DFT-HSE06 predicts that LaSe2 (P21/c) has a calculated min. direct gap of 1.280 eV.

DFT-r2SCAN gives La3Zn2Al (P4/mmm) a calculated band gap of 0.00 eV.

DFT-HSE06 gives a neutral Pt-on-Ir antisite in CaIrPtSi2 (P4/nmm) (30-site supercell) an average DOS within approximately ±0.4 eV of the Fermi level of 0.276 states/eV per atom.

DFT-PBEsol predicts that P incorporated on the Ge sublattice (next to 1 Ge and 3 Sn) in Sn5Ge7 (P3) (substituted fraction x = 1/21) has an average DOS within approximately ±0.4 eV of the Fermi level of 0.203 states/eV per atom.

HSEsol+SOC gives a thin (001)-oriented layer of CuBiO3 (film thickness ~13 Å, plane indexed on the ordered lattice) an electron affinity (EA) of 4.62 eV.

BEEF-vdW gives the (10-10) surface of La3Pt2NiSn3 (P-62m) (19.7 Å film) an electron work function of 3.10 eV.

DFT-r2SCAN gives Ga2Al3PSb3As (C2) a reciprocal of the direction-averaged inverse hole effective mass of 0.187 m_e and a Ga2Al3PAs4–Ga2Al3PSb4 mixing energy (Imm2 endmembers as reference) of 11.26 meV per atom.

DFT-r2SCAN predicts that V4Pd3 (P6/mmm) has a mean atomic volume of 14.3 Å³ per atom.